Computed values

compound	space group	case	method	remark	result
TiSSe	P3m1, No. 156	-	rVV10	without LO-TO splitting	maximum zone-center phonon frequency (no LO-TO splitting) 353 cm⁻¹
RhCu2Zn4	I4/mmm	on the lattice of RhPt2Zn4	AM05	-	density of states N(E) averaged over approximately EF ± 0.2 eV 0.305 states/eV per atom